Calculated properties

hexagonal Bi₄CaSi₃O₁₃ (space group No. 173); r2SCAN; hole mass (in the ab plane) 3.3 m_e; hole mass (along c) 1.4 m_e
monoclinic NpRb₂I₂Br₄ (space group No. 12); r²SCAN+rVV10; mean electron effective mass 20.00 electron masses
Hf2Rh3Zn (space group P-3m1); r2SCAN; formation energy -0.88 eV per atom
monoclinic TiLuO₃Br (space group No. 12); r²SCAN shifted to the HSE06 gap; refractive index at 589 nm (at 42° from c) 2.13; refractive index at 589 nm (along b) 2.13; refractive index at 589 nm (at 25° from a) 2.21
trigonal Re₂PuBa₃N₈ (space group No. 164); r2SCAN; volume 17.8 Å³ per atom
rhombohedral W₃ThK₂O₁₂ (space group No. 166); r2SCAN; energy above hull 93 meV/atom; cohesive energy 6.23 eV/atom; density 5.84 g/cm³; formation energy with spin-orbit coupling -2.579 eV/atom
tetragonal SnAuNb₂ (space group No. 139); r2SCAN; mean Bader basin volume (Nb) 15.8 Å³; mean Bader basin volume (Au) 22.1 Å³; mean Bader basin volume (Sn) 19.4 Å³
orthorhombic Cu₂Na₂F₇ (space group No. 74); r2SCAN; net magnetic moment 0.00 μB per atom
orthorhombic Cu₂GeTeSe₂ (space group No. 44); r2SCAN; absorption of a small sphere in water (400 to 700 nm) 10 μm²/μm³; absorption of a small sphere in water (700 to 1350 nm) 5.1 μm²/μm³
Au7Al5 (space group C2/m); r2SCAN; resistivity times mean free path along worst axis 16.4 ×10⁻¹⁶ Ω m²
orthorhombic ZnY₂Se (space group No. 63); r2SCAN; bulk modulus 74 GPa
Cs3ZrOF5 (space group I4mm); r2SCAN; energy above hull 36 meV/atom; cohesive energy 4.83 eV/atom; density 4.31 g/cm³
monoclinic C₈H₄Cl₂S₈ (space group No. 12); HSE06; calculated band gap 0.10 eV
orthorhombic La₃GeTe₂ (space group No. 71); r²SCAN+rVV10; unscreened plasma energy of free electrons 3.33 eV; least unscreened plasma energy over polarisations 3.21 eV; lowest plasmon 0.92 eV; width of clear window above plasmon 0.02 eV; sunlight absorbed by an opaque piece 65 %; daylight through a 10 nm film 47 %
trigonal CrBaTlCl₆ (space group No. 163); r²SCAN+U+rVV10; field gradient Vzz (Tl) 4.80 ×10²¹ V/m²; field gradient's asymmetry (Tl) 0.00; field gradient Vzz (Ba) 9.61 ×10²¹ V/m²; field gradient's asymmetry (Ba) 0.00; quadrupole coupling size (Ba) 54.9 MHz; highest NQR line (Ba) 27.4 MHz
orthorhombic Al₅Pt₃Mg₂ (space group No. 36); r2SCAN; mean Bader basin volume (Mg) 5.9 Å³; mean Bader basin volume (Pt) 37.2 Å³; mean Bader basin volume (Al) 8.5 Å³
trigonal Al₂Zn₂YCa (space group No. 164); r2SCAN; formation energy -0.42 eV per atom
Fe2Ga3 (space group P-3m1); r2SCAN; reflectance (450 nm) 51 %; reflectance (550 nm) 47 %; reflectance (633 nm) 51 %; reflectance (650 nm) 52 %
orthorhombic ordered Zr₀.₂₅Ti₀.₇₅ (space group No. 25); r2SCAN; nearest neighbours (Ti–Ti) 2.92 Å; nearest neighbours (Zr–Ti) 2.96 Å
Cs3RbCo2Cl8 (space group P-3m1); r²SCAN+U+rVV10; electron mass (in the ab plane) 33 m_e
C11H14O2S (space group P21); r²SCAN + SOC; valence spin splitting 0.00 meV; conduction spin splitting 0.00 meV
orthorhombic Mn₂Pb₂O₅ (space group No. 62); r²SCAN+U; formation energy -1.66 eV per atom
tetragonal CuCoLa₂ (space group No. 123); r2SCAN; reflectance (450 nm) 55 %; reflectance (550 nm) 52 %; reflectance (633 nm) 45 %; reflectance (650 nm) 46 %
Ir3Te4S2 (space group C2/m); r2SCAN; daylight through a 10 nm film 26 %; width of hyperbolic range 0.12 eV; mean interband ε2 from 800 to 2500 nm 13